Calculated properties

We ran optB88-vdW on a neutral vacancy on the Ge sublattice (site 4 of 4) in monoclinic Y4Ge7 (P21) (44-atom cell, Y-rich) (remark: doubtful: it includes the strain energy of another functional's geometry) and found that its E_form is -1.3 eV.
When a neutral Al-on-Cu antisite defect (next to 2 Al and 10 Cu) in cubic Cu7Al (Fm-3m) (32-atom cell) is calculated with LDA, the average DOS within approximately ±0.4 eV of the Fermi level is 0.293 states/eV per atom.
When the (100) surface plane of tetragonal Nb3Ge2 (P4/mbm) (13.6 Å film) is calculated with r2SCAN+D3(BJ), the work function φ is 4.2 eV.
We ran HSE06 on Mo2NiAl5 (P4/mmm) and found that its average DOS within approximately ±0.4 eV of the Fermi level is 0.370 states/eV per atom.
When a neutral As-on-Se antisite defect in a sheet of AsSeCl (36-atom cell) is calculated with PBEsol+D3(BJ) (remark: doubtful), the work function φ is 5.5 eV.
We ran SOGGA on LiCu3Cl4 (I-42m) and found that its hole effective mass mh* harmonically averaged over directions is 1.253 m_e and its median optical transition energy is 7.849 eV.
We ran r2SCAN+D3(BJ)-ATM on the (110) surface of Hf3ZnO (Cmcm) (6.4 Å film) and found that its work function φ is 3.6 eV.
We ran r2SCAN on the (11-20) surface plane of trigonal UV2O6 (P-31m) (4.9 Å film) (remark: doubtful) and found that its E_vac − E_VBM is 4.6 eV.
We ran PBEsol on the (101) surface plane of delta′-dititanium nitride (11.2 Å film) and found that its γ_surf is 2.7 J m⁻².
We ran vdW-DF-cx on the (10-10) surface of Ru2Ir (P-3m1) (9.4 Å film) and found that its work function φ is 5.2 eV.
When a neutral vacancy on the C sublattice in tetragonal CrFe2GaC (P4/mmm) (30-atom cell) is calculated with BEEF-vdW, the average DOS within approximately ±0.4 eV of the Fermi level is 0.895 states/eV per atom, the spin polarization near EF is -31.26 %, the cell spin magnetic moment is 32.63 μB and the maximum site-projected spin moment is 2.201 μB.
When ZrAu5Ag2 (I4/mmm) is calculated with PBEsol, the calculated VBM–CBM gap is 0.0 eV.
We ran LDA on the (11-20) surface plane of rhombohedral ordered Cd0.2Zn0.8S0.4Te0.6 (R3m) (8.3 Å film) (remark: doubtful: it includes the strain energy of another functional's geometry) and found that its γ_surf is 0.4 J m⁻².
When monoclinic MgGe2O3 (C2/m) is calculated with r2SCAN, the average nearest-neighbor distance around Ge (CN = 4) is 2.026 angstrom.
We ran r2SCAN on the (010) surface plane of orthorhombic Cd2HgS3 (Cmc21) (7.2 Å film) and found that its conduction band minimum below the vacuum level is 4.4 eV.
We ran HSE12s on the (10-11) surface plane of trigonal NiCu2 (P-3m1) (10.2 Å film) (remark: doubtful: it includes the strain energy of another functional's geometry) and found that its γ_surf is 1.4 J m⁻².